Simulation summary

* La$_2$BiTiO$_6$ in No. 225: DFT-LDA average volume per atom 14.1 Å³ per atom